Calculated properties

Ge3Si13 in #25, Ge-site Bi (Bi_Ge) (site 3 of 3), doped with 8.33% bismuth by r2SCAN meta-GGA -> lattice constant a 3.896 Å, lattice constant b 7.793 Å, lattice constant c 10.94 Å, mean distance from the doped site to its 4 nearest neighbours 2.635 Å, change in volume per atom 0.856 %
NaInP (sodium indium phosphide) in #12 by r2SCAN meta-GGA -> lattice constant a 10.31 Å, lattice constant b 4.117 Å, lattice constant c 7.272 Å
FrCrSe2 in R3m, P substituting for Se (site 1 of 2), 1 in 14 by r2SCAN meta-GGA -> lattice constant a 3.916 Å, lattice constant c 24.50 Å, mean distance from the doped site to its 3 nearest neighbours 2.436 Å, change in volume per atom -0.502 %
Lu2GeSiO7 in #8 by HSE06 hybrid DFT -> lattice constant a 6.817 Å, lattice constant b 8.958 Å, lattice constant c 4.844 Å
Ti3VAl2C2 in P-3m1, P substituting for C (site 3 of 3), 25% P by r2SCAN meta-GGA -> lattice constant a 3.059 Å, lattice constant c 27.54 Å, mean distance from the doped site to its 6 nearest neighbours 2.349 Å, change in volume per atom 4.965 %
InGa4NAs4 in #160 by r2SCAN meta-GGA -> lattice constant a 3.918 Å, lattice constant c 47.85 Å, density 5.541 g/cm³, mean distance to the nearest neighbour 2.316 Å, shortest distance between two atoms 1.945 Å
HfSeH2 in R-3m by HSE06+D3 -> lattice constant a 3.456 Å, lattice constant c 29.33 Å, density 8.521 g/cm³, mean distance to the nearest neighbour 2.179 Å, mean spacing of the layers 9.776 Å
intermetallic Fe4Co2PtNi9 in #47, Ni-site Ga (Ga_Ni) (site 2 of 5), doped with 5.56% gallium by r2SCAN meta-GGA -> lattice constant a 3.591 Å, lattice constant b 3.612 Å, lattice constant c 13.98 Å, mean distance from the doped site to its 12 nearest neighbours 2.519 Å, change in volume per atom 0.767 %
Ta2CrB2 (tantalum chromium boride) in #127, B-site C (C_B), sublattice concentration 1/12 by r2SCAN meta-GGA -> lattice constant a 5.896 Å, lattice constant c 3.225 Å, mean distance from the doped site to its nearest neighbour 1.820 Å, change in volume per atom -0.597 %
U3H2O10 in #2, O-site P (P_O) (site 5 of 5), sublattice concentration 1/20 by GGA-PBEsol -> lattice constant a 5.686 Å, lattice constant b 5.989 Å, lattice constant c 7.354 Å, mean distance from the doped site to its nearest neighbour 2.522 Å, change in volume per atom 4.907 %
intermetallic Ca2MgZn3 in #194, Mg-site Ag (Ag_Mg), sublattice concentration 1/6 by r2SCAN meta-GGA -> lattice constant a 5.689 Å, lattice constant c 9.111 Å, mean distance from the doped site to its 6 nearest neighbours 2.797 Å, change in volume per atom -1.212 %
LiZnCl3 (lithium zinc chloride) in #36 by r2SCAN+D3(BJ) -> lattice constant a 3.665 Å, lattice constant b 19.13 Å, lattice constant c 6.089 Å, density 2.780 g/cm³, mean distance to the nearest neighbour 2.290 Å, mean spacing of the layers 9.564 Å
intermetallic Ag6GaSn in #123, Ag-site Cd (Cd_Ag) (next to 8 Ag and 4 Ga), sublattice concentration 1/24 by r2SCAN meta-GGA -> lattice constant a 4.187 Å, lattice constant c 8.215 Å, mean distance from the doped site to its 12 nearest neighbours 2.931 Å, change in volume per atom 0.638 %
Pb4S3Te in Cmmm by r2SCAN meta-GGA -> lattice constant a 8.649 Å, lattice constant b 12.25 Å, lattice constant c 4.331 Å
CaRhN (calcium rhodium nitride) in #131 by r2SCAN meta-GGA -> lattice constant a 3.730 Å, lattice constant c 6.979 Å
MgCuAs (magnesium copper arsenide) in #186 by r2SCAN meta-GGA -> lattice constant a 4.098 Å, lattice constant c 6.734 Å, density 5.519 g/cm³, mean distance to the nearest neighbour 2.547 Å, shortest distance between two atoms 2.486 Å